Simulation summary

compound & case & theory & remark & result \\
\hline
cubic SiC (3C, F-43m) with 6.25% of the silicon atoms replaced by magnesium (3.0×10²¹ cm⁻³) & neutral dopants in a periodic supercell, undoped r2SCAN lattice parameters, without SOC & HSE06 on r2SCAN geometries & not checked against measurements; unreliable, as the coarse k-mesh may polarize the carriers falsely; its carriers are neither clearly free nor bound & spin splitting of the conduction band edge (minority minus majority) 0.015 eV \\
amorphous phase of MgSiO$_3$ & one Kr atom, at one cell's bottleneck, in a ring of 3 Mg, 3 Si and 6 O atoms, centred 1.19 Å from the nearest atom of the undisturbed glass, closest contact Kr to Mg 2.59 Å & r2SCAN+rVV10 & not checked against measurements; a learned potential made the glass; bonds of the glass change; a lower path may be missing & barrier to permeation (highest point of the easiest path through the glass, relative to the free gas) 4.19 eV; barrier to diffusion (highest point of the easiest path through the glass, relative to the lowest site) 3.85 eV; zero-point correction to the barrier to permeation 0.02 eV \\
amorphous In-Ga-Zn oxide (In:Ga:Zn = 3:1:2) & O atom (bonded to 1 In and 2 Zn; 3.50 Å from the defect) at an O vacancy (charge 0; the missing O was bonded to 3 In and 1 Ga; nearest metals In at 1.9 Å, In at 2.1 Å, In at 2.3 Å, Ga at 2.9 Å and Zn at 3.3 Å) & r2SCAN meta-GGA & not checked against measurements; a learned potential made the glass; with the core hole its sign may differ & initial-state O 1s binding-energy shift (relative to its element's mean in the defect-free film) -0.37 eV; initial-state O 1s binding-energy shift (relative to the same atom without the defect) -0.05 eV \\
a free-standing (001) film of 6 cation layers cut from α-PbO2-type (Pbcn) SnO2 & indexed on a 4.7 × 5.7 × 5.2 Å cell, 2×1 cell, with 3 HF taken up on each face per 54 Å² cell & r2SCAN+rVV10 & not checked against measurements; sensitive to the arrangement of H; the k-mesh can miss a band edge & electron affinity (from the bulk band edge, mean of both faces) 6.85 eV \\
clean Au(111) & ordered monolayer of the carboxylic acid C11H5F17O2 (R-COOH → RCOO* + ½ H2, R = 1H,1H,2H,2H-perfluorodecyl), molecular coverage 2.29 nm⁻², 1 per periodic cell & optB88-vdW on rev-vdW-DF2 geometries & not checked against measurements; without the herringbone reconstruction & reaction energy per molecule (from the uncoated surface and the gas, negative if favourable) -0.84 eV \\
bare GaN(10-10) & ordered monolayer of the phosphonic acid C8H19O3P (R-PO(OH)2 → RPO3H* + H*, R = octyl, H* on a surface anion), 2.43 molecules per nm², 2 per cell & rev-vdW-DF2 & this kind of calculation missed its lab check; such changes were mostly too negative; protons moved, so the layer isn't quite the equation's product & change in work function on coating (the step in the vacuum level, with no band bending) 0.72 eV \\
a-In-Ga-O (cation ratio In:Ga = 2:1) & Ga atom (neighbours O at 1.88, 1.90, 1.95 and 2.18 Å; H at 1.68 Å; nearest metal In at 3.14 Å; 1.68 Å from the defect) at interstitial H (charge -1; as H on metal; nearest metals Ga at 1.7 Å, In at 1.9 Å, Ga at 3.0 Å, In at 3.2 Å and In at 3.4 Å) & r2SCAN ΔSCF & not checked against measurements; a learned potential made the glass; the structure isn't a minimum in HSE06; usually not the lowest form at this charge; without the cell's charged background, about 0.2 eV higher per unit of positive charge & core-level Ga 2p binding-energy shift (relative to its element's mean in the defect-free film) -0.15 eV \\
pristine (101) facet of anatase TiO$_2$ & N atom (in C6H14N; bonded to 2 C, and to Ti of the surface) of the adsorbed product of the step SiH3* → SiH2* + H* (earlier: SiH3(NiPr2) dissociates at its bond to NiPr2), surface concentration Γ = 0.86 nm⁻² & r2SCAN ΔSCF on r2SCAN+rVV10 geometries & not checked against measurements; the product may have lower forms & core-level N 1s binding-energy shift (relative to N bonded to 2 C and Si in gaseous SiH3(NiPr2)) -0.99 eV; initial-state part of the N 1s shift (relative to N bonded to 2 C and Si in gaseous SiH3(NiPr2)) 1.15 eV; final-state (screening) part of the N 1s shift (relative to N bonded to 2 C and Si in gaseous SiH3(NiPr2)) -2.14 eV \\